4H-ZnS (P6_3mc) (+0.5% biaxial strain in the (0001) plane) was studied in LDA, where its harmonic average of the effective mass of holes over crystal directions equals 0.386 m0, its E(ε) − E(0) equals 0.391 meV/atom and its mean in-plane stress σ_∥ (positive = tensile) equals 0.848 GPa. Measurements on unstrained ZnS (phase not stated) find a hole mass of 0.58 m_e.
Within PBE, a 2D sheet of InGaS2 (remark: doubtful) is found to have a harmonic average of the effective mass of holes over crystal directions of 3.622 m0.